Computed values

At the PET-OMat-S (machine-learned potential) level, PdMnZr4P2 (Pm, no. 6) (remark: without LO-TO splitting) shows a top zone-centre optical mode of 348 cm^-1.

At the LDA level, Ga2Mo2C (P63/mmc, no. 194) (uniaxial strain ∥ [0001]: +1.6%) shows a DOS within ~0.2 eV of EF of 0.409 states/eV per atom.

According to HSE06, In3Y6O2 (I4/mmm, no. 139) has a DOS within ~0.4 eV of EF of 0.385 states/eV per atom.

According to TPSS, quaternary Heusler SnCoRhMn has a calculated bandgap of 0.00 eV.